First-principles data

Within r²SCAN, a (010) slab of monoclinic Ba$_{2}$Zn$_{2}$PAsO (space group #8) (t$_{film}$ = 10.1 Å) is found to have a surface energy of 0.85 J/m2.